Calculated properties

Q: What does r²SCAN+D3(BJ) give for orthorhombic Mo₃ReS₈ [Imm2, no. 44]?
A: The density of states within about 0.4 eV of the Fermi energy is 0.228 states/eV per atom.

Task: estimate the DFT (PBE) result for trigonal Sn₃PtTe₈ [P-3m1, no. 164].
Answer: density of states within about 0.4 eV of the Fermi energy 0.546 states/eV per atom